When the band of the O-H stretch of hydrogen-bonded OH bonded to Hf and Si (one mode per cell) at the reacting site before the step O-HfI3* + H2S → O-HfI2(SH)* + HI (earlier: HfI4 binds at O-H and loses I as HI) on α-cristobalite SiO2(101) with 4.9 single silanols per nm² (1.6 nm² cell) is calculated with r2SCAN+rVV10 (remark: such values missed their lab check in r2SCAN+rVV10; rough for a hydrogen-bonded group), the Morse estimate of the anharmonic vibrational wave number is 3273 1/cm.